Calculations on a surface Ru atom (bonded to 9 Ru, and to N and Ti of the adsorbate; 0.1 Å above the adsorbate-free surface's top heavy atom; one of 2 alike) beside the adsorbed product of the step Ti(NMe2)3* → Ti(NMe2)2* + NMe2* (earlier: Ti(NMe2)4 dissociates at its bond to NMe2) on clean (0001) surface of ruthenium (coverage 0.99 per nm²) with r2SCAN+rVV10 (remark: the product may have lower forms) yield a shortest bond length Ru-Ru of 2.60 Å, a longest bond length Ru-Ru of 2.76 Å, a bond length Ru-N (to the adsorbate) of 2.15 Å and a bond length Ru-Ti (to the adsorbate) of 3.33 Å.